Simulation summary

crystal, case, method, remark, mean length of the stretching bonds [Å]
clean Ir(111), "band of the symmetric Ru-O stretch of O bonded to Ir and Ru (one mode per cell) at the reacting site after the step RuO4 → RuO3* + O*, 1.0 nm² cell", DFT-PBEsol, the product may have lower forms, 1.809